Simulation summary

[rVV10] Pt5S3Se5Te2 [P3m1, #156], substitutional O on the S site (OS) (site 3 of 3), 1 out of 9: energy of substitution = 0.6 eV
[DFT-PBEsol] α-BFO, substitutional Co on the Fe site (CoFe), 1 out of 6: calculated energy separation between the highest filled and lowest empty states = 0.000 eV
[r2SCAN+rVV10] MnCrY2O6 [P21/c, #14], (010) facet, 11.3 Å thin film (remark: not the ground state): VBM depth below vacuum = 4.7 eV
[DFT-HSE06] Mg6Si2N [Fm-3m, #225], (111) facet, 19.5 Å thin film: workfunction = 4.0 eV
[DFT-r2SCAN] GaZn3Ca2Ge4 [C222, #21]: unit-cell edge length a = 6.146 angstrom, b lattice parameter = 6.153 angstrom, c-axis lattice parameter = 10.37 angstrom
[DFT-HSE06] GaAsO4 [C2221], (110) surface, 10.0 Å film: calculated minimum vertical band gap = 4.938 eV
[r2SCAN+rVV10] scheelite-type barium molybdate [I41/a, #88], substitutional Ti on the Mo site (TiMo), 1 out of 4: total spin moment m_s of the cell = 2 μB, maximum atom-resolved spin moment = 0.662 μB
[DFT-PBEsol] Fe4Mo [I4/m, #87], (110) facet, 9.0 Å thin film: average nearest-neighbor distance ⟨d_NN⟩ = 2.427 angstrom, film thickness measured between the outermost atomic centers = 8.016 angstrom, minimum interatomic distance = 2.398 angstrom
[MACE-MPA-0+D3(BJ) (machine-learned potential)] In3GaAl2N6 [R3], B substituting for Ga, 1 in 4: energy of substitution = 1.6 eV
[DFT-HSE06] CoLa2Ba [R3m, #160]: calculated bandgap energy = 0.0 eV
[DFT-r2SCAN] FeCoNi4 [Pmm2]: mean density of states in a window of roughly ±0.2 eV centred on E_F = 0.823 states/eV per atom, spin polarisation near the Fermi level = -64.44 %, maximum atom-resolved spin moment = 3.022 μB
[r2SCAN+D3(BJ)] YHOSe [P21/m, #11], (010) facet, 5.9 Å thin film: surface energy per unit area = 0.9 J m-2